Computed values

Within r²SCAN+rVV10, a vacuum-separated ZrO2 (101) slab containing 8 cation planes and constructed from the non-centrosymmetric orthorhombic structure (space group Pca2_1) (polar direction c, strained +1.5% along both in-plane directions, no surface passivation) (remark: not checked against measurements; it may have no barrier to the lower form; only metastable) is found to have a mean M–(μ_2-O) bond distance on the face with negative bound charge of 2.02 Å, an avg. O Bader charge (bound to 2 cations, negative polar face) of -1.26 e, a mean M–(μ_3-O) bond distance on the face with negative bound charge of 2.15 Å and an avg. O Bader charge (bound to 3 cations, negative polar face) of -1.32 e. Within HSE06 on r²SCAN geometries (VASP), substitutional Sb on the Si site at the (111) intrinsic stacking fault in Si (Fd-3m) (0 charge state, its own carrier present, heavy-doping regime) (remark: not checked against measurements; the cell has little or no gap; may be wrong, to judge by measurements) is found to have a segregation energy at the site closest to the fault plane (negative = bound) of -0.063 eV. The reaction [C2H3O2]* + Ru(tmm)(CO)3 → [C2H3O2]Ru(tmm)(CO)2* + CO (Ru(tmm)(CO)3 = tricarbonyl(trimethylenemethane)ruthenium) at a full inhibitor layer of acetic acid (bound by AcOH + OH* → C2H3O2* + H2O; 3.8 per nm²) on disordered RuO2/Ru(0001) with 3.8 OH nm⁻², a stand-in for ruthenium's native oxide (1.57 nm² supercell) was studied in r²SCAN+rVV10 (remark: not checked against measurements; an unconfirmed saddle; one patch of a glass that a learned potential made), where its TS energy relative to separated reactants equals 1.11 eV and its surface reaction barrier starting from the adsorbed state equals 1.98 eV. Within ωB97M-V/C-PCM//B3LYP-D4, the aqueous cleavage of the Ge-O bond of Ge(OH)3-OGe(OH)3 (a cluster model of GeO2) by HO2⁻ (keeping its O-O bond) (3 further explicit waters, etchant at 1 mol/L, associative path) (remark: this method missed its lab check) is found to have a Δ‡G at 25 °C (greatest increase from the reactants or any preceding local minimum) of 48.3 kJ/mol and a lg(k/s⁻¹) per bond from Eyring theory at 25 °C and c(etchant) = 1 mol/L of 4.3. Within B2GP-PLYP-D3(BJ)//ωB97X-D3(BJ), the gas-phase dissociative ionization e⁻ + NbCl5 → NbCl4⁺ + Cl + 2 e⁻ (remark: not checked against measurements) is found to have a thermochemical threshold at 0 K of 10.63 eV. wurtzite AlN with Zr on 6.25% of the cation sites and compensating vacancies on 2.08% of the cation sites ((0001) film at +2% biaxial strain, one quasi-random Al44Zr3N48 cell) was studied in DFT-PBEsol (remark: not checked against measurements), where its v_L along c at constant D equals 9.38 km s⁻¹. Within DFT (LDA), P42/nmc-phase HfO2 whose cation sites are 6.25% Be and whose O sites are 3.12% vacant, the vacancies compensating the dopant (fully relaxed Hf30Be2O62 supercell, one special quasi-random structure) (remark: not checked against measurements; the tetragonal cell is distorted, and is tetragonal only on average) is found to have a calculated band-gap energy (counting any defect levels) of 4.02 eV. the reaction in water in which HO2⁻ retains its O–O bond while cleaving the Si–O bond of a Si(OSiH3)2(OH)-OSiH3 cluster used to model SiO2 (3 extra explicit H2O, [etchant] = 1 M, associative pathway) was studied in r²SCAN-D4/SMD//B3LYP-D4 (remark: this method missed its lab check), where its Δ‡G at 25 °C (greatest increase from the reactants or any preceding local minimum) equals 63.0 kJ/mol and its lg(k/s⁻¹) per bond from Eyring theory at 25 °C and c(etchant) = 1 mol/L equals 1.7. Within HISS, C_i in α-Al2O3 (R-3c) (spin magnetic moments of 1 and 0 μB in charge states +3 and +2, respectively) (remark: the same atoms are lower as another defect) is found to have an offset ΔQ of the potential energy curve minima for charge states +3 and +2 of 3.37 amu^½ Å and a max. atomic displacement, +3/+2 of 0.42 Å. An isolated 1.17 nm thick (001) slab of WSi2 (I4/mmm) (atomic layers: 9, termination: Si on W (both surfaces), as-cut outer layer spacing: 1.29 Å) was studied in PBEsol on rescaled r²SCAN geometries (remark: not checked against measurements), where its energy per atom relative to the bulk crystal at 0 K equals 0.403 eV/atom and its (E − E_bulk)/A at 0 K (A the nominal surface area) equals 2.82 J m-2. Within LAK with a full core hole on r²SCAN geometries, an O atom (neighbours Ga at 1.90 Å (which has 5 O), Zn at 1.91 Å (4 O), Zn at 2.01 Å (5 O), Zn at 2.22 Å (4 O)) in amorphous In-Ga-Zn oxide (In:Ga:Zn = 1:3:6) (defect-free, quenched sample 4, 1 eV broadening, energy scale calibrated to ZnO's measured peak) (remark: such values missed their lab check; a learned potential made the glass) is found to have an O K-edge absorption onset at a cross section of 0.25 Mb of 532.03 eV, an O K-edge XAS intensity-weighted average energy (IWAE, 528–548 eV) of 538.70 eV, a location of the 1st of 3 maxima in the O K-edge absorption cross-section of 534.2 eV, an O K-edge absorption peak energy (2nd of 3 peaks) of 538.4 eV and an oxygen K-edge NEXAFS peak position (3rd peak out of 3) of 541.2 eV. Within PBE0-D3(BJ)//ωB97X-D3(BJ), the gas-phase dissociative ionization e⁻ + RuI2(CO)3 → RuI(CO)3⁺ + I + 2 e⁻ (remark: not checked against measurements) is found to have a thermochemical threshold at 0 K of 9.88 eV. Within HSE06 on r²SCAN geometries, an In atom (bonded to 5 O; 3.83 Å from the defect) at interstitial H (charge -1; as H on metal; nearest metals In at 1.8 Å, In at 1.9 Å, Ga at 2.7 Å, Ga at 3.2 Å and In at 3.4 Å) in amorphous InGaZnO_x (In/Ga/Zn molar ratio 2/2/1) (remark: such values missed their lab check, which had only other elements; a learned potential made the glass; usually not the lowest form at this charge) is found to have a ¹¹⁵In C_Q of 156 MHz. the nitrogen-on-oxygen substitutional defect in InGaZnO4 (amorphous) (q = 0, d(N–In) = 2.09, 2.10, 2.15 Å) was studied in DFT-r2SCAN (remark: a learned potential made the glass), where its net atomic charge of that N from Bader analysis equals -1.11 e. Within vdW-DF2, SiMe3Cl adsorbed on bare cubic TaN(100), distorted (coverage 0.65 per nm², reacted: split into SiC3H9 (on Ta) and Cl (on Ta), 1 Si-Cl bond opened) (remark: the same calculation in r2SCAN+rVV10 missed its lab check; the thin slab distorts; the surface is metastable, as it has a lower form; other products may be lower) is found to have a reactive adsorption energy from the gas (negative if exothermic) of -1.69 eV. An ordered monolayer of the alcohol C12H26O (R-OH → RO* + ½ H2, R = dodecyl) on adsorbate-free Cu(111) surface was studied in rev-vdW-DF2 (remark: this kind of calculation missed its lab check), where its surface density that minimises the energy per adsorbed molecule (3.64, 4.55 and 5.21 compared) equals 3.64 molecules/nm².